Q: What does GGA-PBEsol give for PtRu2 in P-3m1, no. 164?
A: The average DOS within approximately ±0.2 eV of the Fermi level is 1.023 states/eV per atom, the ⟨vF⟩ is 5.234 10⁵ m/s, the Voigt–Reuss–Hill shear modulus is 173.4 GPa, the Young's modulus (Voigt–Reuss–Hill average) is 439.5 GPa, the elastic stiffness coefficient c11 is 596.7 GPa and the elastic stiffness coefficient c12 is 211.7 GPa.